Simulation summary

Formula; Space group; System; Method; Remark; Result
clean Ru(0001); -; reaction MoO2Cl2 → MoOCl2* + O* (dissociative adsorption), 1.01 nm² surface cell; r2SCAN+rVV10; "the saddle covers only a later part of the step; the saddle may be that of another motion"; "Bader partial charge of the reacting ruthenium atom at the transition state 0.11 e; Bader partial charge of the reacting molybdenum atom at the transition state 1.61 e; Bader partial charge of the reacting oxygen atom at the transition state -0.91 e"
filled β-Mn-type Mo3Re2C; -; relaxed using the r2SCAN functional; DFT (r2SCAN); -; average carrier speed at the Fermi level 1.98 ×10⁵ m/s
hydroxylated (0001)-oriented wurtzite ZnO surface with 5.6 × 10¹⁴ bridging OH/cm²; -; band of the Mo-O stretch of O bonded to Mo (one mode per cell) at the reacting site after the step O-H* + MoO2Cl2 → O-MoO2Cl* + HCl, cell area 1.1 nm²; rev-vdW-DF2; "such values missed their lab check in r2SCAN+rVV10; the slab has an unscreened polarization field; the product may have lower forms"; harmonic normal-mode frequency 973 1/cm
S substituting for Si at the coincidence interface of tetragonal MoSi2(110) with N-terminated WC-type TaN(0001); -; areal solute density 1/0.71 nm⁻², commensurate 4:9 surface cells, θ = 0.1°, ε(TaN) = 2.8%, 2.5%; DFT (r2SCAN); "not checked against measurements; an idealized interface, with no sites tried inside the TaN; the fracture surfaces are metastable"; free-surface segregation energy from a substitutional site in bulk MoSi2 (negative if bound), solute on the MoSi2 fracture surface -4.57 eV
low-density amorphous structure of InGaZnO4 at 5.53 grams per cubic centimetre; -; In atom (bonded to 5 O at 2.07 to 2.20 Å), pristine, quenched model 5; LAK on r2SCAN geometries; "such values missed their lab check, which had only other elements; a learned potential made the glass"; ¹¹⁵In quadrupolar coupling constant C_Q 165 MHz
MoO2Cl2* → MoO2Cl* + Cl* on Mo(110) precovered with 7.1 NH/nm²; -; surface cell area 1.12 nm²; harmonic transition-state theory on RPBE//rev-vdW-DF2; "the layer rearranges into a higher form than its reference, and a lower one may exist; an adsorbed state may be short-lived; it may split as it lands; the layer has a lower arrangement that the search missed; the search may have missed a lower arrangement of the layer; may be too fast, as any rise to the separated fragments isn't counted"; "base-10 logarithm of the forward reaction rate constant in s⁻¹ at 200 °C 11.1; base-10 logarithm of the forward reaction rate constant in s⁻¹ at 300 °C 11.4; base-10 logarithm of the forward reaction rate constant in s⁻¹ at 400 °C 11.7"
SiO2 on 4H-SiC(0001) and (000-1); -; "Si atom (bonded to 4 O at 1.58 to 1.89 Å; 3.2 Å from the defect's centre; 2.3 Å into the amorphous SiO2 from the interface at the C face (000-1) of 4H-SiC) at an O vacancy (charge +2; 3.8 Å into the amorphous SiO2 from the interface at the C face (000-1) of 4H-SiC) in a stack"; HSE06 ΔSCF; "atoms' shifts narrowly missed their lab check; one small model of the interface; atoms move off their sites; the frozen core made Si's shifts 12% too large in test molecules; includes this model's interface dipole"; Si 2p binding energy shift with respect to the average in the interior of defect-free 4H-SiC 4.29 eV
monoclinic HfO2; P21/c; Pd on Hf's site, net spin 1 μB at charge -1 and 0 μB at charge -2, in a metastable form at charge -2; r2SCAN + one-dimensional multiphonon theory with HSE06 coupling; "a lower electronic state was found; the host also self-traps holes; from an extrapolated curve; other routes probably dominate; such values missed their lab check badly, and real capture can be far faster"; hole capture cross-section σ_p at 300 K via direct multiphonon emission, defect charge q = -2 before capture 1.2e-21 cm²